Formula  Symmetry  System  experimental value  Functional  Remark  Result
O-vacancy–2H complex near the interface of an orthorhombic Hf₀.₅Zr₀.₅O₂(100) layer on amorphous SiO₂  -  at a depth of 5.7 Å in amorphous SiO₂ from interface 1  -  DFT-r2SCAN  one site in one model; this method missed its lab check  O-H bond length (charge state +2) 0.961 Å; harmonic O-H stretch wavenumber (charge state +2) 3836 cm-1; anharmonic O-H stretch wavenumber (charge state +2) 3671 cm-1; harmonic O-D stretch wavenumber (charge state +2) 2792 cm-1; anharmonic O-D stretch wavenumber (charge state +2) 2705 cm-1
WC  P6̄m2  WC-type structure, under a constant hydrostatic tension of 2 GPa  WC (hexagonal, P-6m2) at ambient pressure: a = 2.906, c = 2.838 Å (X-ray diffraction)  DFT-r2SCAN  -  lattice constant a 2.917 Å; lattice constant c 2.840 Å
InP  -  Ga_P, charge 0, spin 1, about C3v symmetry, nucleus: In with 1 Ga at 2.54 Å and 3 P at 2.57 Å, 2.54 Å from the atom with the most spin  -  PBEsol on HSE06 geometries  the ground state is unsure; the isotropic part lacks core polarization  isotropic ¹¹⁵In hyperfine coupling a -90.2 MHz; axial ¹¹⁵In hyperfine coupling b (A∥ = a + 2b) -0.69 MHz
nitrogen substituting for oxygen near the interface of amorphous Al₂O₃ on amorphous InGaZnO₄  -  distance to interface 2 = 2.7 Å, in a-InGaZnO₄, nearest neighbors 1 × Ga, 2 × In, 1 × Zn  -  DFT-r2SCAN  one site in one model; the glass itself may hold the carrier; the defect moves or rebonds away from this site; not converged with the cell's size; an unsure charge correction; the same calculation in HSE06 missed its lab check  transition level above valence band of amorphous InGaZnO4 (+5/+4) 0.49 eV
clean (0001) surface of cobalt  -  C atom (bonded to 3 H and C; 2.7 Å above the adsorbate-free surface's top heavy atom) of intact adsorbed AlEt3, adsorbed at an areal density of 1.19/nm²  -  r2SCAN+rVV10  partly dissociated, with a bond stretched by over 18%; at best metastable, as a reacted form is lower  shortest bond length C-H 1.09 Å; longest bond length C-H 1.11 Å; bond length C-C 1.53 Å
InAl3P4  P-43m  Ga on Al's site, an ordered alloy, with the pure elements as reservoirs  -  r2SCAN with HSE06 band edges  not checked against measurements  formation energy with Fermi level in mid gap 0.49 eV; most stable charge with Fermi level in mid gap 0.00 e
the reaction AlH(CH3)2* → AlH(CH3)* + CH3* on Al-terminated γ-TiAl(110) precovered with 17.5 Al per nm²  -  1.37 nm² cell  -  harmonic transition-state theory on rev-vdW-DF2  this method missed its lab check on clean surfaces' barriers; the barrier may be far too high, as the top wasn't joined to the reactant; no saddle, as the path falls straight to the products  log10 of the backward rate constant in s⁻¹ (300 °C, per site at unit coverages) 8.7; log10 of the reaction probability per collision from the gas (300 °C) 0.0
amorphous InGaZnO4  -  reaction Ga-O + H2O → Ga-OH + H-O of one molecule with one Ga-O bond, at one 1.84 Å bond picked as typical, with the attacked Ga bonded to 4 O, and the leaving O to 2 Ga and 1 Zn at angles of 118° and 122° to the bond, with the molecule beside it, before it reacts  -  r2SCAN+rVV10  a learned potential made the glass; other bonds change too  Bader charge of the attacked Ga 1.84 e; Bader charge of the leaving O -1.30 e; Bader charge of the molecule's O -1.31 e; Bader charge of the transferred H 0.64 e